| Crystal | Symmetry | System | measured | Theory | Result |
|---|---|---|---|---|---|
| Mn3Co20B6 | Fm-3m | - | - | DFT-r2SCAN | density 8.23 g/cm³; energy above competing phases 44 meV/atom; cohesive energy 5.01 eV/atom; states at Fermi level 0.75 per eV per atom |
| Co1 Te1 | P6_3/mmc | non-spin-polarized | Co1 Te1 (hexagonal, P63/mmc): density 8.8 g/cm³ (298 K) | DFT-r2SCAN | density 8.99 g/cm³; cohesive energy 3.42 eV/atom; states at Fermi level 0.687 per eV per atom |
| Dy1 Sb1 Te3 | R3m | - | - | r2SCAN+rVV10 | density 6.67 g/cm³; energy above competing phases 28 meV/atom |
| Al5 Co1 Mn1 | P4/mmm | - | - | DFT-r2SCAN | density 4.01 g/cm³; energy above competing phases 47 meV/atom; cohesive energy 3.98 eV/atom; states at Fermi level 0.28 per eV per atom |
| Li1 Nb2 O5 | P1 | - | - | DFT-r2SCAN | density 4.92 g/cm³; energy above competing phases 47 meV/atom; cohesive energy 6.33 eV/atom |
| jadeite (NaAlSi2O6) | - | - | density 3.3 g/cm³ (monoclinic) | DFT-r2SCAN | density 3.34 g/cm³; energy above competing phases -6 meV/atom; cohesive energy 6.11 eV/atom |
| O13 Ti8 | R-3 | - | - | DFT-r2SCAN | density 4.08 g/cm³; energy above competing phases 29 meV/atom; cohesive energy 6.73 eV/atom |
| ZrTi3N | Cmcm | - | - | DFT-r2SCAN | density 5.16 g/cm³; energy above competing phases 103 meV/atom; cohesive energy 5.69 eV/atom; states at Fermi level 0.59 per eV per atom |
| FeAl | Pm-3m | no spin | FeAl (Pm-3m): density 5.56 g/cm³ | DFT-r2SCAN | density 5.99 g/cm³; cohesive energy 4.20 eV/atom; states at Fermi level 1.362 per eV per atom |
| CaCd2Sb2 | P-3m1 | - | - | DFT-r2SCAN | density 5.84 g/cm³; energy above competing phases -61 meV/atom; cohesive energy 2.45 eV/atom |
| Li2LaGa4 | R-3m | - | - | r2SCAN+D4 | density 5.52 g/cm³; energy above competing phases 2 meV/atom; states at Fermi level 0.20 per eV per atom |
| ZnGa3ON3 | P1 | - | - | DFT-r2SCAN | density 6.00 g/cm³; energy above competing phases 32 meV/atom; cohesive energy 4.27 eV/atom |
| PdRhO2 | R-3m | - | - | DFT-HSE06 | density 8.42 g/cm³; energy above competing phases -62 meV/atom |
| Be2GeSiN4 | I-4 | - | - | r2SCAN+rVV10 | density 4.16 g/cm³; energy above competing phases 6 meV/atom; cohesive energy 5.62 eV/atom |
| Hf1 Te3 | P2_1/m | - | - | rev-vdW-DF2 | density 8.10 g/cm³; energy above competing phases -6 meV/atom; states at Fermi level 0.33 per eV per atom |
| Ag2 Al1 In1 Se4 | I-4 | - | - | r2SCAN+rVV10 | density 5.39 g/cm³; energy above competing phases 1 meV/atom; cohesive energy 3.54 eV/atom |
| Au1 Ir1 Se4 | P2/m | - | - | DFT-r2SCAN | density 8.82 g/cm³; energy above competing phases -41 meV/atom; cohesive energy 3.74 eV/atom |
| Te4 Ti5 | I4/m | - | - | DFT-PBEsol | density 6.70 g/cm³; energy above competing phases -76 meV/atom; states at Fermi level 0.75 per eV per atom |
| Ba1 Ge2 Pt5 | Immm | - | - | DFT-r2SCAN | density 14.21 g/cm³; energy above competing phases 29 meV/atom; cohesive energy 5.40 eV/atom; states at Fermi level 0.33 per eV per atom |
| CdInPS | R3m | - | - | DFT-r2SCAN | density 4.71 g/cm³; energy above competing phases 12 meV/atom; cohesive energy 3.03 eV/atom |
| Ba2 K1 O1 | Cmme | - | - | r2SCAN+rVV10 | density 2.51 g/cm³; energy above competing phases 23 meV/atom; cohesive energy 3.45 eV/atom; states at Fermi level 0.67 per eV per atom |
| Be3 Pd2 Rh1 | P-3m1 | - | - | DFT-r2SCAN | density 8.73 g/cm³; energy above competing phases 0 meV/atom; cohesive energy 4.83 eV/atom; states at Fermi level 0.11 per eV per atom |
| F3 Mo1 O1 | P2_1/c | - | - | DFT-r2SCAN | density 4.07 g/cm³; energy above competing phases 33 meV/atom; cohesive energy 4.78 eV/atom |
| Cd1 Mg4 S5 | R3m | - | - | DFT-r2SCAN | density 2.65 g/cm³; energy above competing phases 29 meV/atom; cohesive energy 3.74 eV/atom |
| Sc5SbTe5 | C2/m | - | - | DFT-r2SCAN | density 5.42 g/cm³; energy above competing phases 28 meV/atom; cohesive energy 4.45 eV/atom; states at Fermi level 0.42 per eV per atom |
| C1 Sc1 Ta1 | R-3m | - | - | DFT-r2SCAN | density 8.59 g/cm³; energy above competing phases 73 meV/atom; states at Fermi level 0.75 per eV per atom |
| Al2 O7 Sb2 Sr1 | R32 | - | - | r2SCAN+rVV10 | density 4.33 g/cm³; energy above competing phases 46 meV/atom; cohesive energy 5.48 eV/atom |
| Y2Rh2Ge | C2/c | - | - | DFT-r2SCAN | density 7.64 g/cm³; energy above competing phases 42 meV/atom; cohesive energy 5.54 eV/atom; states at Fermi level 0.65 per eV per atom |
| Cd1 Cs1 Nd1 Te3 | Cmcm | - | density 5.596 g/cm³ (orthorhombic, X-ray density) | r2SCAN+rVV10 | density 5.58 g/cm³; energy above competing phases -23 meV/atom |
| Mg1 Sb4 Se7 | P-3m1 | - | - | DFT-r2SCAN | density 5.43 g/cm³; energy above competing phases 34 meV/atom; cohesive energy 2.92 eV/atom |
| Au1 Cd1 La1 | P-62m | - | - | DFT-PBEsol | density 10.23 g/cm³; energy above competing phases -30 meV/atom; states at Fermi level 0.81 per eV per atom |
| Ge1 Ir1 Y1 | Pnma | - | - | DFT-r2SCAN | density 10.49 g/cm³; energy above competing phases -34 meV/atom; cohesive energy 6.06 eV/atom; states at Fermi level 0.32 per eV per atom |